Simulation summary

B5P3As2 (R3m, no. 160), +1% equibiaxial strain in (0001) by LDA => computed band gap 1.01 eV
H2ZnO2, two-dimensional structure, biaxially strained in plane by +2% by PBE+D3 => electron affinity 1.28 eV